Compound  System  Functional  Remark  Result
amorphous phase of In-Ga-Zn-O with 1:1:2 cation stoichiometry  Zn atom (neighbours O at 1.86, 1.86 and 1.87 Å; nearest metal Zn at 2.93 Å; 2.38 Å from the defect) at an O vacancy (charge +2; the missing O was bonded to 1 Ga and 2 Zn; nearest metals Zn at 2.4 Å, Zn at 2.5 Å, Ga at 3.0 Å, Zn at 3.1 Å and Ga at 3.3 Å)  LAK ΔSCF on r2SCAN geometries  not checked against measurements; a learned potential made the glass; without the cell's charged background, about 0.2 eV higher per unit of positive charge  Zn 2p chemical shift in binding energy, referenced to the average of all Zn sites in the defect-free film 0.53 eV
Langmuir–Hinshelwood step Ir(acac)3* + H* → Ir(acac)2* + Hacac* over Ir(100)  Hacac: acetylacetone (enol), acac: acetylacetonate  RPBE//rev-vdW-DF2  this method puts whole depositions too far uphill  reaction energy with each species adsorbed separately -1.19 eV
interstitial H near the interface of orthorhombic Hf0.5Zr0.5O2(100) on amorphous Al2O3  0.2 Å into the orthorhombic Hf0.5Zr0.5O2 from interface 2, bonded to 1 O at charge +1, bonded to 1 Al at charge -1  HISS  one site in one model; shallow levels aren't counted; its depth differs with its charge  lowest-formation-energy charge state at the VBM of orthorhombic Hf0.5Zr0.5O2 1 e; favoured charge state with the Fermi level at the conduction band edge of orthorhombic Hf0.5Zr0.5O2 -1 e
amorphous In-Ga mixed oxide with a molar In-to-Ga ratio of 1:5  O atom (bonded to 3 Ga; 3.87 Å from the defect) at interstitial H (charge -1; as H on metal; nearest metals Ga at 1.6 Å, Ga at 2.3 Å, Ga at 2.4 Å, Ga at 2.9 Å and In at 3.2 Å)  LAK on r2SCAN geometries  such values missed their lab check; a learned potential made the glass; usually not the lowest form at this charge  electric quadrupole coupling constant C_Q of the O-17 nucleus 6.23 MHz